First-principles data

According to DD-r2SCANH, a neutral vacant tellurium site (site 2 of 2) in BaSn$_{5}$Te$_{6}$ [C2/m, monoclinic] (36-atom supercell) has a theoretical largest gap near E$_{F}$ of 0.856 eV and a theoretical electronic gap between occupied and empty levels of 0.856 eV. According to GAM, ordered Sc$_{0.25}$In$_{0.25}$Al$_{0.5}$N [Pmm2, orthorhombic] has a theoretical largest gap near E$_{F}$ of 1.617 eV and a theoretical electronic gap between occupied and empty levels of 1.617 eV.